First-principles data

Ta(NtBu)(NEt2)3 adsorbed on bare Ir(111), intact molecule, surface coverage 0.63 nm^-2 | rev-vdW-DF2 | shortest Ta(adsorbate)-Ir(surface) bond length: 2.56 Å